DFT results

Within rev-vdW-DF2, Si-precovered Ru(0001) (15.7 Si per nm²) with adsorbed RuF (slab area 1.02 × 10⁻¹⁴ cm² per cell) (remark: the layer is metastable) is found to have a d_min(Ru–Si), adsorbate Ru to surface Si of 2.27 Å and a d(Ru–F) in the adsorbate of 1.88 Å.